DFT results

(112̄0)-oriented rhombohedral InTi₂N surface (space group R3m, #160), 9.1 Å thin film; DFT-LDA; calculated E_gap 0.0 eV [measured: bulk InTi2N (Cr2AlC type, P63/mmc): band gap 0 eV (a metal, no gap)]
Ba2Pd6GeAs (space group R-3m), (11-20) surface, 13.3 Å film; optPBE-vdW; electronic density of states near the Fermi level (within about 0.2 eV) 0.299 states/eV per atom
orthorhombic PtPdSi₂ (space group Pmn2₁, #31); DFT-LDA (remark: doubtful: it includes the strain energy of another functional's geometry); PtSi–PdSi mixing energy (Pnma endmembers as reference) -10.53 meV atom⁻¹
orthorhombic SrO₆Cl₂ (space group Fdd2, #43), sulfur on the chlorine site (S_Cl), substituted fraction x = 1/8; r2SCAN meta-GGA; lattice parameter a 11.55 Å; unit-cell edge length b 12.56 Å; unit-cell parameter c 7.457 Å; average distance from the dopant site to its 3 nearest neighbors 1.471 Å; volume change per atom 0.236 %